Computed values

LaIn3Cu4O8 (space group R-3m) / PET-OMAD-S (machine-learned potential) (remark: doubtful: the cell and its end members may not have kept one structure) / excess enthalpy over a mechanical mixture of R-3m LaCuO2 and R-3m InCuO2 46.51 meV/atom